formula  system  method  remark  result
Si0.5Ge0.5(100)-(2×1), with one H on each dimer atom  etch step (*GeH)(*Si)2Si(OH) + H2O(g) → (*GeH)(*Si)Si(OH)2 + *SiH (H2O breaking the Si-Si back bond), at the Si that starts bonded to O at 1.66, Si at 2.35, Si at 2.36 and Ge at 2.47 Å, whose 2.36 Å bond breaks, 1.22 nm² cell  r²SCAN+rVV10  one random arrangement of the alloy  Δμ⊥ per cell (initial surface → TS, outward positive) 0.25 e Å; TS Hirshfeld charge (reacting O atom) -0.14 e; TS Hirshfeld charge (reacting H atom) 0.09 e; change in surface-normal dipole per cell with products adsorbed vs. the pre-reaction surface (outward positive) 0.03 e Å
α-cristobalite SiO2(101) with 4.9 single silanols per nm²  reaction O-AlCl2* + N2H4 → O-AlCl(NHNH2)* + HCl (co-reactant's ligand exchange; following O-H* + AlCl3 → O-AlCl2* + HCl; the grafted Al is bonded to one O and one OH of the surface), 1.63 nm² cell  r²SCAN+rVV10  -  shift in the cell's dipole toward the vacuum after the step and purge of any gaseous product, referenced to the pre-step surface 0.40 e Å